{"formula": "In₃WO₆ (indium tungsten oxide)", "sg": "P2/m, #10", "xc": "DFT (r2SCAN)", "formation energy per atom [eV per atom]": -1.84}
{"formula": "La₂PtSe (lanthanum platinum selenide)", "sg": "Cmcm, #63", "xc": "DFT (r2SCAN)", "computed energy gap [eV]": 0.00}